First-principles data

HSE06 with r2SCAN's spin-orbit shift gives a vertical phosphorene/PtS₂ heterostructure of monolayers a computed band gap of PtS₂ of 2.62 eV and a computed band gap of phosphorene of 1.55 eV.